First-principles data

* CuAgSiSSe2 [#4]: r²SCAN average volume per atom 21 Å³/atom
* Ti2Nb2CoAl7 [#44]: GGA-PBEsol average volume per atom 15 Å³/atom
* Ba3ZnO4 [Amm2]: HSE average volume per atom 22 Å³/atom
* La6In3PSe2 [#12]: r²SCAN average volume per atom 32 Å³/atom